Compound; System; Functional; Remark; Result
amorphous InGaZnO4 with an areal OH density of 6.9 groups/nm²; "reaction O-Zr(NMe2)3* + H2O → O-Zr(NMe2)2(OH)* + HNMe2 (co-reactant's ligand exchange; following O-H* + Zr(NMe2)4 → O-Zr(NMe2)3* + HNMe2; the grafted Zr is bonded to one O and one OH of the surface), 1.16 nm² slab cell"; r²SCAN+rVV10; "this method missed its lab check on barriers; a higher saddle may lie on the way; a lower path may exist; one patch of a glass that a learned potential made"; "ΔE‡ (from the adsorbed state) 0.73 eV; E_TS − E(separated reactants) -0.35 eV; reverse activation barrier measured from the adsorbed final state 1.05 eV"
non-crystalline In–Ga–Zn oxide with [In]:[Ga]:[Zn] = 3:1:1; "O atom (neighbours In at 2.07 Å (which has 4 O), In at 2.14 Å (6 O), In at 2.17 Å (6 O); 1.89 Å from the defect) at an O vacancy holding one H (charge +1; as H on metal; the missing O was bonded to 3 In; nearest metals In at 2.1 Å, In at 2.1 Å, In at 2.1 Å, Ga at 3.5 Å and In at 3.8 Å)"; HSE06 on r²SCAN geometries; "such values missed their lab check; a learned potential made the glass"; "¹⁷O C_Q 4.82 MHz; asymmetry parameter of the nuclear quadrupole interaction 0.59"
hydroxylated monoclinic HfO2(-111), with 2.3 terminal OH and 2.3 bridging OH per nm²; "Cl atom (in Cl3MoO; bonded to Mo, and to Hf of the surface; Cl-Mo 2.56 Å, Cl-surface Hf 2.62 Å) of the adsorbed product of the step O-H* + MoOCl4 → O-MoOCl3* + HCl, coverage 0.76 per nm²"; HSE06 ΔSCF on r²SCAN+rVV10 geometries; "its lab check passed, but had no case like this; the product may have lower forms"; E_B(Cl 2p3/2) (adsorbate-free surface E_vac = 0, calibrated to one experimental line) 203.57 eV
indium zinc oxide (amorphous, 1 In per 3 Zn); "O atom (bonded to 1 In and 3 Zn; 3.60 Å from the defect) at interstitial H (charge +1; as a hydroxyl; nearest metals Zn at 2.3 Å, Zn at 2.4 Å, Zn at 2.5 Å, Zn at 2.6 Å and Zn at 2.7 Å)"; r2SCAN; "not checked against measurements; a learned potential made the glass; without the cell's charged background, about 0.2 eV higher per unit of positive charge; with the core hole its sign may differ"; "O 1s binding energy shift in the initial-state approximation, relative to the O mean in the pristine film 0.65 eV; O 1s BE shift (initial state only, same atom, defective minus pristine) 0.64 eV"
amorphous In-Ga-Zn oxide (In:Ga:Zn = 1:3:2); "O atom (bonded to 1 In and 3 Zn; 3.93 Å from the defect) at interstitial H (charge -1; as H on metal; nearest metals In at 1.8 Å, Ga at 2.7 Å, Ga at 2.7 Å, Zn at 2.8 Å and Zn at 2.9 Å)"; r2SCAN; "not checked against measurements; a learned potential made the glass; usually not the lowest form at this charge; without the cell's charged background, about 0.2 eV higher per unit of positive charge; with the core hole its sign may differ"; "O 1s binding energy shift in the initial-state approximation, relative to the O mean in the pristine film -0.40 eV; O 1s BE shift (initial state only, same atom, defective minus pristine) -0.27 eV"
neighbouring pair of S vacancies in one S sublayer of free-standing monolayer 1T-PtS2; -; HSE06; "may be a broken-symmetry spin state; such sites, shapes and spins missed their lab check"; total spin magnetisation (q = -2) 0.0 Bohr magnetons
hydroxylated α-cristobalite SiO2(101) (single silanols, 4.9 OH/nm²); "reaction O-SiH(NMe2)2* + NH2 → O-SiH(NMe2)(NMeCH2)* + NH3 (hydrogen abstraction by a radical; following O-H* + SiH(NMe2)3 → O-SiH(NMe2)2* + HNMe2; the grafted Si is bonded to one O of the surface), periodic cell with a 1.63 nm² cross section"; HSE06-D3(BJ)//r²SCAN+rVV10 with a ωB97M-V cluster correction; "not checked against measurements; no other adsorption site was searched"; pre-reaction adsorption energy (negative = energetically favorable) -0.22 eV
tetragonal (P42/nmc) HfO2 with uncompensated vacancies on 3.12% of the O sites; clamped to the polar phase's (001) plane at 0% biaxial strain, in its own lowest orientation, Hf32O62 cell; LDA; the same calculation in r2SCAN+rVV10 missed its lab check; relative energy with respect to the ferroelectric Pca2_1 film 71.1 meV per formula unit
diamond cubic Si; nearest-neighbor Cl(i)–Vac(Si) pair, lowest-energy configuration for each charge state; DD-r²SCAN; the spin is unsure; "E(+2/+1) - E_VBM 0.08 eV; pressure coefficient of the (+2/+1) transition level relative to the valence band maximum -2 meV/GPa; pressure dependence of the (+2/+1) level depth below E_C, d(E_C − E_T)/dP -15 meV/GPa"
180° wall between polar domains on the (21-30) plane of wurtzite AgI; an IDB* broken by a kink at every 2.5 cells, which steps forward by shifting these kinks along; r²SCAN+rVV10; "not checked against measurements; small changes of the gap are unreliable"; "calculated energy band gap (of a single domain, on the supercell's k-mesh) 1.79 eV; calculated energy band gap (with the walls, on the supercell's k-mesh) 1.75 eV; ΔE_v (relative to single domain) -0.04 eV; conduction band edge relative to a single domain's -0.08 eV"
gaseous InCl2I; name: dichloroiodoindium; binary-encounter-Bethe (BEB) theory on Hartree-Fock orbitals with an ωB97M-V threshold; not checked against measurements; "Maxwellian-averaged ionization rate coefficient at an electron temperature of 2 eV 3.7e-16 m³/s; Maxwellian-averaged ionization rate coefficient at an electron temperature of 3 eV 3.3e-15 m³/s; Maxwellian-averaged ionization rate coefficient at an electron temperature of 5 eV 2.2e-14 m³/s; Maxwellian-averaged ionization rate coefficient at an electron temperature of 10 eV 1.1e-13 m³/s"
bare (010) surface of NiSi (space group Pnma, b < a and b < c); "Cl atom (in Cl4Si2; bonded to Si; one of 2 alike) of reacted Si2Cl6 (split into Cl4Si2 (on Ni and Si) and 2 × Cl (on Si)), 0.89 nm⁻² coverage"; PBEsol ΔSCF on r²SCAN+rVV10 geometries; "not checked against measurements; the thin slab distorts; the surface is metastable, as it has a lower form; other products may be lower"; Cl 2p3/2 XPS chemical shift referenced to Cl bonded to Si in the free Si2Cl6 molecule after addition of the adsorbate-free surface's work function -2.77 eV
atomic chlorine adsorbed as a layer on Co/Si-terminated CoSi2(110); simulation cell of 1.21 nm² in the surface plane; optB88-vdW//rev-vdW-DF2; not checked against measurements; "ΔE_f per adsorbate at 0.8 nm^-2 vs. Cl2(g), mean -1.98 eV; ΔE_f per adsorbate at 3.3 nm^-2 vs. Cl2(g), mean -1.96 eV; ΔE_f per adsorbate at 4.9 nm^-2 vs. Cl2(g), mean -1.93 eV; ΔE_f per adsorbate at 6.6 nm^-2 vs. Cl2(g), mean -1.93 eV; ΔE_f per adsorbate at 8.2 nm^-2 vs. Cl2(g), mean -1.89 eV; ΔE_f per adsorbate at 9.9 nm^-2 vs. Cl2(g), mean -1.86 eV"
surface decomposition of SiHCl3* to SiHCl2* + Cl* on the Si termination of tetragonal-phase WSi2(112); -; rev-vdW-DF2; this method missed its lab check; "E_a from the adsorbed reactant 0.53 eV; TS energy vs. gas-phase reactant 0.13 eV"
amorphous In-Ga-Zn oxide (In:Ga:Zn = 5:1:6); "O atom (bonded to 1 In, 1 Ga and 2 Zn; 3.41 Å from the defect) at an O vacancy holding one H (charge +1; as H on metal; the missing O was bonded to 2 In and 2 Zn; nearest metals Zn at 2.0 Å, In at 2.2 Å, Zn at 2.2 Å, In at 2.3 Å and Ga at 3.7 Å)"; r2SCAN; "not checked against measurements; a learned potential made the glass; without the cell's charged background, about 0.2 eV higher per unit of positive charge; with the core hole its sign may differ"; "O 1s binding energy shift in the initial-state approximation, relative to the O mean in the pristine film 0.53 eV; O 1s BE shift (initial state only, same atom, defective minus pristine) -0.02 eV"
zinc blende Al0.75Sc0.25N with Si on 12.5% of the cation sites and compensating vacancies on 4.17% of the cation sites; stress-free, one quasi-random Al28Sc12Si6N48 cell; HSE06 on r²SCAN+rVV10 geometries; this method missed its lab check; calculated energy band gap (counting any defect levels) 2.82 eV